At the PBEsol level, nickel tin antimonide (Ni2SnSb) (space group P-6m2) shows a lowest Γ-point phonon frequency excluding acoustic modes (imaginary reported as negative) of 139.5 cm⁻¹, a ρph(300 K) in the ab plane of 6.152 uOhm cm, a phonon-limited electrical resistivity ρc at room temperature of 14.36 uOhm cm, an electron-phonon coupling strength λ of 0.252 and an electron mean free path λ (300 K) of 13.55 nm.
According to r2SCAN, Cd4S3Se (space group Cm) has a volume per atom of 26.2 Å^3/atom.
At the PET-MAD-S 1.6 (machine-learned potential) level, the Nb-Ru-Zn compound NbRuZn2 (space group P4/mmm) shows a lowest Γ-point phonon frequency excluding acoustic modes (imaginary reported as negative) of 117.3 cm⁻¹.
According to r2SCAN, InGa3BP5 (space group R3m) has an a-axis length of 3.798 Å, a unit-cell edge length c of 47.04 Å, a density ρ of 4.151 g/cm³ and a mean NN distance of 2.266 Å.
At the PBEsol level, copper gallium aluminum telluride (Cu2GaAlTe4) (space group I-4) shows a lowest Γ-point phonon frequency excluding acoustic modes (imaginary reported as negative) of 56.62 cm⁻¹.
At the PBEsol level, V2O5 (vanadium(V) oxide) (space group C2/m) shows a Debye temperature from elastic constants of 432.0 K.
At the HSE06 level, molybdenum gold carbide (Mo2AuC) (space group P6_3/mmc) (cell parameters taken from Nb2AuC) shows a calculated E_gap of 0.00 eV.
At the TM level, the Nb-W-Mo compound Nb3W2Mo (space group P2/m) (+0.75% strain applied along the [001] axis) shows a DOS near EF (about ±0.2 eV) of 0.659 states/eV per atom.